compound; symmetry; system; theory; result
monoclinic HfN4Nb2V; No. 10; +0.8% biaxial strain in the (100) plane; PBE; volume per atom 10.6 Å^3/atom
rhombohedral ordered Sn0.25Si0.75; No. 160; +3% uniaxial strain along [0001], other dimensions held; RPBE; "strain-induced change in total energy 9.746 meV atom⁻¹; axial stress under uniaxial loading (tensile positive) 4.087 GPa"
luzonite-type Ga0.75In0.25P; -; -; PBEsol; "directional harmonic mean hole mass ⟨1/mh*⟩⁻¹ 0.200 m0; G_VRH 45.77 GPa; E_Hill 115.0 GPa; elastic modulus C11 120.9 GPa; elastic modulus C12 57.82 GPa"
Na3ScI6; Fm-3m; at 4.5 GPa; HSE06; theoretical direct gap Eg,dir 3.098 eV
tetragonal HfN4NbTi2; No. 99; +0.75% biaxial strain in the (100) plane; PBEsol; "c-axis length 8.732 angstrom; ρ 8.528 g/cm^3; ⟨dNN⟩ 2.115 angstrom; minimum first-shell distance around Ti 2.036 angstrom; maximum first-shell Ti–neighbour separation r_max 2.233 angstrom; out-of-plane strain ε⊥ for the (100) orientation -0.493 %"
tetragonal Se2Si; No. 122; -; GW (G₀W₀@PBE); theoretical direct gap Eg,dir 3.721 eV
AgMg2GaSe4; Pmn21; +2.4% biaxial strain in the (010) plane; r2SCAN; volume per atom 26.2 Å^3/atom
6H-SiC; P63mc; started as P63mc (form 2); PBE; energy per atom referenced to the P3m1 structure -0.23 meV atom⁻¹